Calculated properties

ThRhSn (P-62m) | PBEsol + spin-orbit coupling | dimensionless electron–phonon coupling (EPC) strength λ 0.16 | percentage of the electron-phonon coupling constant λ from the three lowest branches 32 % | superconducting transition temperature 0.00 K | anisotropic Tc 0.00 K | Sommerfeld constant γ including the electron-phonon factor (1 + λ) 1.9 mJ/(K² mol of formula units) | electronic density of states N(EF) for both spin directions 0.23 per eV per atom
Pb2Sb2O7 (Ima2), holes | HSE06 + spin-orbit coupling | maximum PF/τ at room temperature 13 ×10¹⁰ W/(m K² s) | maximum PF/τ at 600 K 17 ×10¹⁰ W/(m K² s) | maximum PF/τ at 900 K 17 ×10¹⁰ W/(m K² s)
monoclinic potassium lithium manganese oxide (K2LiMnO4) (C2/m), evaluated at temperature T = 300 K | r²SCAN+U | κ_lat 1.4 W m-1 K-1 | κ_lat without phonon-isotope scattering 1.4 W m-1 K-1 | κL at 100 nm grain size 1.3 W m-1 K-1 | thermal diffusivity α (lattice only) 0.62 mm²/s | ρc_v 2.24 MJ/(m³ K) | heat-capacity-weighted anharmonic phonon linewidth as a percentage of frequency 4.6
orthorhombic barium cobalt niobium oxide (Ba4CoNbO8) (Cmmm) | r²SCAN+U | net magnetization 0.0 μ_B/atom
cubic ordered GaSb0.125As0.875 (F-43m) | DFT (r2SCAN) | average linear thermal expansion coefficient at room temperature 6.7 10⁻⁶/K | mean coefficient of linear thermal expansion from 300 to 1000 K 7.2 10⁻⁶/K | coefficient of thermal expansion at room temperature in the full quasiharmonic approximation 6.9 10⁻⁶/K | mean Gruneisen coefficient γ(300 K) 0.84 | thermal pressure coefficient at room temperature 1.4 MPa/K | zero-point volume expansion 0.37 % of volume
Cs2LiTlCl6 (Fm-3m) | r²SCAN+rVV10 | phonon cut-off frequency ν_max 288 cm⁻¹ | highest Γ-point LO phonon wavenumber 278 cm⁻¹ | phonon band center 122 cm⁻¹ | Debye temperature ΘD based on the mean phonon frequency ⟨ω⟩ 234 K | max. phononic bandgap width 0 cm⁻¹ | vibrational zero-point energy 22.7 meV per atom
rhombohedral GaSiSe (R-3m) | r²SCAN+rVV10 | energy above the convex hull 4 meV per atom | cohesive energy Ec 3.96 eV per atom | crystallographic density Dx 4.22 g/cm^3
BaZr4(PO4)6 (R-3) | DFT (r2SCAN) | rms thermal displacement of O atoms parallel to c at 298 K 0.114 Å | u_rms of O perpendicular to c at 298 K 0.114 Å
hexagonal YPtSn intermetallic (P-62m) | DFT (r2SCAN) | plasma frequency along the a axis 2.2 eV | c-axis plasma frequency 4.0 eV
CaCuIn2 (Cmcm) | DFT (r2SCAN) (remark: without LO-TO splitting) | ω_max(Γ) 187 cm⁻¹
triclinic Mg7FeSi4O16 (P-1) | r²SCAN+U | cv at 298 K 0.794 kJ/(kg K)
orthorhombic barium yttrium sulfide (BaY2S4) (Pnma), holes | r²SCAN + spin-orbit coupling | maximum PF/τ at room temperature 4.9 ×10¹⁰ W/(m K² s) | maximum PF/τ at 600 K 13 ×10¹⁰ W/(m K² s) | maximum PF/τ at 900 K 21 ×10¹⁰ W/(m K² s)